We ran r2SCAN+rVV10 on SnBi2Se4 (R-3m) and found that its lowest formation energy of an AB + BA antisite defect pair is 0.30 eV.
When Hf4MgN5 (I4/m) is calculated with r²SCAN, the lowest formation energy of an AB + BA antisite defect pair is 0.29 eV.